| Formula | Space group | System | Theory | Result | measured |
|---|---|---|---|---|---|
| GeSi7C8 | Pmm2 | carriers: holes | PBEsol, with HSE06's band energies | hole density-of-states effective mass (HSE06 bands) 1.76 m0 | - |
| cubic Cs2Ni2Se3O12 | P213, #198 | temperature: 300 | r2SCAN+U | four-phonon contribution to the total scattering rate of heat-carrying phonons at 300 K (BTE, r2SCAN+U) 11.5 %; mean free path at which the normalized cumulative κph reaches 0.5 at 300 K in r²SCAN+U BTE calculations 32.1 nm | - |
| Cu2CdO4 | I41/a | temperature: 900, bands: hse06, carriers: electrons, doping: 19 | AMSET without the carriers' screening of phonons (r2SCAN's bands fitted to HSE06's, with spin-orbit coupling) | AMSET electron drift mobility at T = 900 K 6 cm² V⁻¹ s⁻¹; AMSET electron mobility along the second-best axis at 900 K 7 cm² V⁻¹ s⁻¹; polar optical phonon (POP) fraction of intrinsic electron scattering at 900 K 98 %; Fröhlich scattering rate for electrons in the pristine material at 900 K 163.2 per ps; AMSET-calculated mobility at 900 K for an electron concentration of 10¹⁹ cm⁻³ 6 cm² V⁻¹ s⁻¹; AMSET n-type conductivity at 900 K for n = 10¹⁹ cm⁻³ 9 S/cm | - |
| orthorhombic germanium monosulfide | - | - | HSE | theoretical band gap 1.69 eV | band gap = 1.65 eV (orthorhombic, direct) |